DFT results

DFT (PBEsol) predicts that an individual Si atom on the (111) surface of Pd has a d_min(adatom–Pd) at the lowest-energy adsorption site of 2.26 angstrom, a z_ad − z_top(clean) at the lowest-energy site of 1.58 angstrom, a q_Bader at the most stable adsorption site of 1.02 e, an absolute Hirshfeld spin moment of the adatom at its most stable site of 0.00 μB and a ΔE_hcp-fcc of -0.067 eV.